DFT results

With DFT-r2SCAN, we obtain for the point defect $\mathrm{B_{i}}$ in tungsten (No. 229) (p(B$_{2}$H$_{6}$) = p(H$_{2}$) = 1 bar, assuming no compound formation) (remark: this method missed its lab check on heats of solution) a log10 of the solubility in B atoms per host atom (100 °C) of -24.0, a log10 of the solubility in B atoms per host atom (400 °C) of -10.9 and a log10 of the solubility in B atoms per host atom (800 °C) of -4.7.
With DFT-r2SCAN, we obtain for N on O's site next to interstitial H in HfO2 (Pca21) (charge 0, at a 3-fold site of O, C1 symmetry, local vibrational mode: the 2nd highest of 3, a bend or wag of H across its bond to N) a share of the mode's kinetic energy (on the defect's H) of 0.87 and a share of the mode's kinetic energy (on the defect's N) of 0.10.
Calculations on the reaction of HF$_{2}$⁻(aq) with the low-k SiOCH model cluster Si(CH$_{3}$)(OH)$_{2}$-OSiH$_{3}$ that cleaves the Si–O bond (extra explicit waters: 3, etchant: 1 M, mechanism: associative) with LC-ωPBE-D3(BJ)/SMD//B3LYP-D4 (remark: this method missed its lab check) yield a Gibbs energy barrier at 25 °C (largest rise from the reactants or any minimum reached first) of 65.1 kJ/mol and a log10 of the Eyring rate per bond in s⁻¹ (25 °C, 1 mol/L of etchant) of 1.4.
Calculations on the reaction MoCp(CO)2* → Mo(CO)2* + (Cp)* on Mo(110) precovered with 11.4 O per nm² (surface cell area 1.75 nm²) with harmonic transition-state theory on RPBE//rev-vdW-DF2 (remark: the layer rearranges into a higher form than its reference, and a lower one may exist; the layer has a lower arrangement that the search missed; the barrier may be far too high, as the path may not begin at the reactant's lowest pose) yield a log10 of the backward rate constant in s⁻¹ (300 °C, per site at unit coverages) of -1.8.